Simulation summary

When an O atom (in C2F3O2; bonded to C, and to Zr of the surface; one of 2 alike) of the adsorbed product of the step OH* + CF3COOH → O2CCF3* + H2O on (-111)-oriented monoclinic ZrO₂ after surface hydroxylation (4.5 × 10¹⁴ OH/cm² in bridging sites) (coverage 0.75 per nm²) is calculated with HSE06 ΔSCF on r2SCAN+rVV10 geometries (remark: its lab check passed, but had no case like this; the product may have lower forms), the oxygen 1s ionisation energy referred to the adsorbate-free surface's vacuum level after calibration against a single measured line is 537.12 eV and the O 1s core-level shift with respect to the substrate line is 2.49 eV.
When Cu cluster with 4 atoms on Co(0001) (lowest flat-lying form) is calculated with RPBE, the d_min(Cu-Cu) in the cluster is 2.52 Å, the d_min to surface Co is 2.46 Å, the net Bader charge of the cluster is -0.07 e, the sum of the Hirshfeld spin moments of the cluster atoms is 0.4 μB and the cluster–support adhesion energy, E_adh (gas-phase cluster fixed in the adsorbed geometry as reference, positive for binding) is 5.59 eV.
When the reaction Ru(tmm)(CO)3 → Ru(tmm)(CO)2* + CO (Ru(tmm)(CO)3 = tricarbonyl(trimethylenemethane)ruthenium) at a full inhibitor layer of butanethiol (bound by BuSH + OH* → C4H9S* + H2O; 3.3 per nm²) on a-HfO₂ with an OH site density of 6.7 sites/nm² (1.19 nm² cell, gas at 10 Pa) is calculated with transition-state theory on optB88-vdW//r2SCAN+rVV10 (remark: not checked against measurements; a structure isn't fully relaxed; from a constrained structure, not a true saddle; one patch of a glass that a learned potential made; with estimated vibrations), the log10 of the rate constant from the adsorbed state in s⁻¹ at 250 °C is -22.8.
We ran CCSD(T)//ωB97X-D3(BJ) on the gas-phase dissociative ionization e⁻ + SnMeEt → SnMe⁺ + C2H5 + 2 e⁻ (remark: not checked against measurements) and found that its thermodynamic threshold energy at 0 K is 8.98 eV.
When the gas-phase dissociative electron attachment e⁻ + MoO2(OH)2 → MoO(OH)2⁻ + O is calculated with PBE0-D3(BJ)//ωB97X-D3(BJ) (remark: not checked against measurements), the thermodynamic threshold energy at 0 K is 5.22 eV.
We ran rev-vdW-DF2//r2SCAN+rVV10 on the reaction [C2H3O2]* + MoCl5 → Cl* + [C2H3O2]MoCl4* at a full inhibitor layer of acetic acid (bound by AcOH → C2H3O2* + ½ H2; 6.7 per nm²) on clean Cu(111) (1.48 nm² cell) (remark: not checked against measurements; a higher saddle may lie on the way; an unconfirmed saddle; the adsorbed precursor is ionized, so this holds only at about one per cell) and found that its surface reaction barrier starting from the adsorbed state is 1.25 eV.
When Cr on Al's site at the antiphase boundary on (112) in RuAl (space group Pm-3m) (with a shift of 1/2[11-1], after sliding sideways from the ideal structure) is calculated with r2SCAN (remark: not checked against measurements; this method probably overstates the magnetism), the E_seg at the site nearest the fault plane, negative for binding is -0.449 eV.
We ran scalar-relativistic r2SCAN on an isolated pair of neutral Cr and Fe atoms (lowest electronic state found, the interaction energy over the bare nuclei's repulsion) (remark: not checked against measurements) and found that its screening function at an interatomic distance of 1.8 Å is -8.08e-06 and its screening function at an interatomic distance of 2 Å is -0.000147.
When the reaction HBpin → C6H12BO2* + H* (by C-H scission; HBpin = pinacolborane) on clean W(110) (1.13 nm² cell, gas at 10 Pa) is calculated with transition-state theory on rev-vdW-DF2//r2SCAN+rVV10 (remark: this method missed its lab check on sticking probabilities; with estimated vibrations), the log10 of the rate constant from the adsorbed state in s⁻¹ at 250 °C is 8.6.
We ran LAK on r2SCAN geometries on a Zn atom (bonded to 4 O at 1.92 to 2.06 Å) in amorphous In-Ga-Zn-O (In:Ga:Zn = 2:1:1) (defect-free, quenched sample 2) (remark: such values missed their lab check; a learned potential made the glass) and found that its electric quadrupole interaction constant C_Q(⁶⁷Zn) is -15.3 MHz.
We ran PBEsol on rescaled r2SCAN geometries on an unsupported (001) film with a thickness of 1.18 nm, made of niobium arsenide (space group I4₁md) (8 atomic layers, unlike faces with the top one Nb-terminated, with 8.3 N atoms/nm² adsorbed in an ordered layer on the top face) (remark: not checked against measurements) and found that its nitrogen adsorption energy ΔE_ads per adatom (referenced to ½ N₂, negative if favorable, without zero-point correction) is -0.85 eV.
When gaseous Ir(EtCp)⁺ (doublet, cation of: (ethylcyclopentadienyl)iridium) is calculated with ωB97X-D3(BJ), the Hirshfeld partial charge on iridium is 0.44 e, the Hirshfeld charge of the ethylcyclopentadienyl group is 0.56 e, the Hirshfeld Nα − Nβ for the Ir atom is 0.76 and the Hirshfeld spin population on the ethylcyclopentadienyl ligand is 0.24.
We ran transition-state theory on rev-vdW-DF2//r2SCAN+rVV10 on tetrakis(dimethylamido)hafnium adsorbed on a full inhibitor layer of trimethoxy(propyl)silane (bound by Si(nPr)(OMe)3 + H* → SiC5H13O2* + CH4O; 1.6 per nm²) on a-Ta₂O₅ with an OH site density of 4.7 sites/nm² (1.27 nm² cell, gas at 10 Pa) (remark: not checked against measurements; one patch of a glass that a learned potential made; the slab has a lower form; with estimated vibrations) and found that its log10 of the equilibrium fractional coverage of the molecular (non-dissociated) precursor state at 250 °C, ignoring its reactions is -8.5.
When the conversion of (acac)Al(N(CH₃)₂)2* to (acac)Al(N(CH₃)₂)* plus N(CH₃)₂* on CoAl(110) terminated by both Al and Co atoms (acac: acetylacetonate) is calculated with optB88-vdW//rev-vdW-DF2 (remark: this method puts whole depositions too far uphill), the ΔE_rxn (species adsorbed separately) is -0.21 eV.
When 2H-WS₂ (P63/mmc) with a substitutional Ta_W density of 5.7×10²⁰ cm⁻³ (3.12% of the W sublattice) (bulk layered crystal, periodic array of neutral dopants, at the undoped r2SCAN+rVV10 lattice, no spin-orbit coupling) is calculated with TASK on r2SCAN+rVV10 geometries (remark: the same calculation in HSE06 missed its lab check), the calculated ΔEg (undoped host, same hole density, jellium background) is 0.004 eV, the optical mass m_opt with the acceptors replaced by host atoms and jellium at the same hole count is 0.740 m₀ and the unscreened free-carrier plasma energy of the dopant-free host under p-type jellium doping to the same carrier concentration is 1.03 eV.
When Ge-O bond breaking by HCl(aq) in GeO₂ modeled as a GeCl₃-OGeH₃ cluster (3 further explicit waters, etchant at 1 mol/L, its parts already together, associative path) is calculated with ωB97M-V/C-PCM//B3LYP-D4 (remark: this method missed its lab check), the Gibbs free energy barrier at 25 °C (largest rise from the reactants or any preceding minimum) is 47.0 kJ/mol and the log10(k_Eyring/s⁻¹) per bond at 25 °C with 1 mol/L pre-associated etchant is 4.6.